DFT results

[r2SCAN] Rh3Ti2Zr (space group #123): λ_dip (reflectance) = 460 nm, reflectance R(λ_dip) = 45 %
[r2SCAN] C2Sc4SeTe (space group #187): λ_dip (reflectance) = 420 nm, reflectance R(λ_dip) = 30 %
[r2SCAN] In2Mg5Rh (space group #139): λ_dip (reflectance) = 460 nm, reflectance R(λ_dip) = 68 %
[r2SCAN] Ba2In7Sn (space group #115): λ_dip (reflectance) = 580 nm, reflectance R(λ_dip) = 59 %
[r2SCAN] LaMg3Ge2 (space group C2/m): λ_dip (reflectance) = 650 nm, reflectance R(λ_dip) = 49 %
[r2SCAN] Ga4Ir2Sc (space group #166): λ_dip (reflectance) = 560 nm, reflectance R(λ_dip) = 43 %
[r2SCAN] Ga2Ru4ScZn (space group #123): λ_dip (reflectance) = 560 nm, reflectance R(λ_dip) = 38 %
[r2SCAN] C6ScTa5 (space group #12): λ_dip (reflectance) = 470 nm, reflectance R(λ_dip) = 26 %
[r2SCAN] IrLa2Ni3 (space group #166): λ_dip (reflectance) = 550 nm, reflectance R(λ_dip) = 49 %
[r2SCAN+rVV10] NdSeTe2 (space group #63): λ_dip (reflectance) = 410 nm, reflectance R(λ_dip) = 24 %
[r2SCAN] Ga2PtSc2 (space group #127): λ_dip (reflectance) = 600 nm, reflectance R(λ_dip) = 44 %
[r2SCAN] Ca3Pd2Ge7 (space group Cmmm): λ_dip (reflectance) = 400 nm, reflectance R(λ_dip) = 49 %